1. MgP2 (space group Cmce): r2SCAN+SOC (remark: The undoped crystal's own electrons and holes change the coefficient by 10 μV/K or more up to 10¹⁸ per cm³ at 900 K, and the second set's often at heavier doping and lower temperature too. Those values hang on the gap, and on giving electrons and holes the same relaxation time. r2SCAN usually makes a gap too narrow. HSE06 gives these bands a gap of 1.31 eV) intrinsic electron or hole concentration at 600 K 1.6e+15 cm⁻³, intrinsic electron or hole concentration at 900 K 8.7e+16 cm⁻³
2. CdHgTeSe (space group #160): HSE06+SOC intrinsic electron or hole concentration at room temperature 8.8e+16 cm⁻³, intrinsic electron or hole concentration at 600 K 9.7e+17 cm⁻³, intrinsic electron or hole concentration at 900 K 3.2e+18 cm⁻³
3. Sn2Hg3Ag4Se9 (space group #1): r2SCAN+SOC (remark: The undoped crystal's own electrons and holes change the coefficient by 10 μV/K or more up to 10¹⁸ per cm³ at 600 K and up to 10¹⁹ at 900 K, and the second set's often at heavier doping and lower temperature too. Those values, of which some even have their sign reversed, hang on the gap, and on giving electrons and holes the same relaxation time. r2SCAN usually makes a gap too narrow. HSE06 gives these bands a gap of 0.95 eV) intrinsic electron or hole concentration at room temperature 3.3e+14 cm⁻³, intrinsic electron or hole concentration at 600 K 1.9e+17 cm⁻³, intrinsic electron or hole concentration at 900 K 2.2e+18 cm⁻³
4. WCaON2 (space group #1): HSE06+SOC intrinsic electron or hole concentration at 900 K 8.1e+15 cm⁻³
5. Al5P3Se3 (space group #25): r2SCAN+SOC intrinsic electron or hole concentration at 600 K 4.3e+14 cm⁻³, intrinsic electron or hole concentration at 900 K 4.5e+16 cm⁻³
6. NbKS2 (space group #194): r2SCAN+SOC (remark: The undoped crystal's own electrons and holes change the coefficient by 10 μV/K or more up to 10¹⁸ per cm³ at 900 K, and the second set's often at heavier doping and lower temperature too. Those values hang on the gap, and on giving electrons and holes the same relaxation time. r2SCAN usually makes a gap too narrow. HSE06 gives these bands a gap of 1.29 eV) intrinsic electron or hole concentration at 600 K 1e+16 cm⁻³, intrinsic electron or hole concentration at 900 K 4.7e+17 cm⁻³
7. ZrCu2S3 (space group #12): r2SCAN+SOC (remark: The undoped crystal's own electrons and holes change the coefficient by 10 μV/K or more up to 10¹⁸ per cm³ at 600 K and up to 10¹⁹ at 900 K, and the second set's often at heavier doping and lower temperature too. Those values, of which some even have their sign reversed, hang on the gap, and on giving electrons and holes the same relaxation time. r2SCAN usually makes a gap too narrow. HSE06 gives these bands a gap of 1.39 eV) intrinsic electron or hole concentration at 600 K 2.4e+17 cm⁻³, intrinsic electron or hole concentration at 900 K 4.4e+18 cm⁻³
8. BiBa4PO (space group #107): HSE06+SOC intrinsic electron or hole concentration at 600 K 2.2e+16 cm⁻³, intrinsic electron or hole concentration at 900 K 4.4e+17 cm⁻³
9. TlBS3 (space group #14): r2SCAN+SOC intrinsic electron or hole concentration at 900 K 2.5e+15 cm⁻³
10. GeSiSe3 (space group #12): HSE06+SOC intrinsic electron or hole concentration at 900 K 6.4e+15 cm⁻³
11. Sr2ScTaS6 (space group P21/c): r2SCAN+SOC (remark: The undoped crystal's own electrons and holes change the coefficient by 10 μV/K or more up to 10¹⁸ per cm³ at 900 K, and the second set's often at heavier doping and lower temperature too. Those values hang on the gap, and on giving electrons and holes the same relaxation time. r2SCAN usually makes a gap too narrow. HSE06 gives these bands a gap of 1.62 eV) intrinsic electron or hole concentration at 600 K 1.2e+15 cm⁻³, intrinsic electron or hole concentration at 900 K 1.4e+17 cm⁻³
12. CdSbP (space group #5): HSE06+SOC intrinsic electron or hole concentration at 600 K 3.2e+16 cm⁻³, intrinsic electron or hole concentration at 900 K 6.4e+17 cm⁻³
13. AuSrBaSb (space group #216): HSE06+SOC intrinsic electron or hole concentration at 600 K 2.7e+16 cm⁻³, intrinsic electron or hole concentration at 900 K 8.8e+17 cm⁻³
14. Sr2LiSi3 (space group #70): HSE06+SOC intrinsic electron or hole concentration at room temperature 2.9e+19 cm⁻³, intrinsic electron or hole concentration at 600 K 8.8e+19 cm⁻³, intrinsic electron or hole concentration at 900 K 1.8e+20 cm⁻³
15. Bi2Sr4O (space group #107): r2SCAN+SOC (remark: The undoped crystal's own electrons and holes change the coefficient by 10 μV/K or more up to 10¹⁸ per cm³ at 900 K, and the second set's often at heavier doping and lower temperature too. Those values hang on the gap, and on giving electrons and holes the same relaxation time. r2SCAN usually makes a gap too narrow. HSE06 gives these bands a gap of 0.88 eV) intrinsic electron or hole concentration at 600 K 1.1e+16 cm⁻³, intrinsic electron or hole concentration at 900 K 2.8e+17 cm⁻³
16. In3BiS6 (space group #11): r2SCAN+SOC intrinsic electron or hole concentration at 900 K 1.9e+16 cm⁻³